First-principles data

When Zr4PdSi4 (C2/m, #12) is calculated with DFT-r2SCAN, the V/N is 17.3 Å³ per atom.